We ran vdW-DF2 on the MoV4 (0001) surface [R-3m] (4.3 Å thick layer) and found that its density of states N(E) averaged over approximately EF ± 0.2 eV is 1.110 states/eV per atom. We ran GGA-PBEsol on the O5S2Sm2Ti2 (101) surface [I4/mmm] (11.2 Å thick layer) and found that its density of states N(E) averaged over approximately EF ± 0.2 eV is 1.386 states/eV per atom, its spin polarization near EF is 99.72 % and its largest local magnetic moment (spin contribution) is 5.103 μB. We ran GGA-PBEsol on the LuO4W (010) surface [P2/c] (5.5 Å thick layer) and found that its surface energy σ is 0.80 J m⁻². When the (101) surface of BaRuP [P4/nmm] (7.4 Å film) is calculated with GGA-PBEsol, the electron work function is 2.99 eV. When a neutral missing silicon atom (VSi) (site 2 of 6) in C2Ge5Si6Sn [P1] (supercell size: 28 atoms, reference: pure elements) is calculated with AM05 (remark: doubtful: it includes the strain energy of another functional's geometry), the formation energy E_f is 1.01 eV. We ran r2SCAN+rVV10 on bismuth on the tin site (BiSn) (next to 3 S and 3 Se) in NbS8Se2Sn4 [P-3m1] (substituted fraction x = 1/16) and found that its density of states N(E) averaged over approximately EF ± 0.4 eV is 0.201 states/eV per atom. We ran MACE-MPA-0 (machine-learned potential) on MnNi6Ta [P4/mmm] and found that its VRH shear modulus G is 97.23 GPa, its Hill Young's modulus EH is 253.8 GPa, its elastic stiffness coefficient c11 is 371.9 GPa, its elastic stiffness coefficient c12 is 108.3 GPa, its elastic stiffness coefficient c13 is 173.7 GPa and its elastic stiffness coefficient c33 is 298.8 GPa. We ran MS0 on the MgS2TeZn2 (100) surface [Imm2] (10.0 Å thick layer) and found that its electron affinity χ is 3.21 eV. When AgCu7 [I4/mmm] is calculated with MACE-MPA-0 (machine-learned potential), the heat of formation is 0.05 eV atom⁻¹. When a neutral Al-on-Co antisite (site 2 of 2) in TaCo6Al [P-6m2] (24-atom cell, from the pure elements) is calculated with r2SCAN+rVV10 (remark: doubtful: it includes the strain energy of another functional's geometry), the formation energy E_f is -0.75 eV. We ran HSE06 hybrid DFT on CHfNZr [I-4m2] and found that its density of states N(E) averaged over approximately EF ± 0.2 eV is 0.192 states/eV per atom. When AsIn2La5 [I4/mcm] is calculated with vdW-DF2, the density of states N(E) averaged over approximately EF ± 0.4 eV is 1.054 states/eV per atom.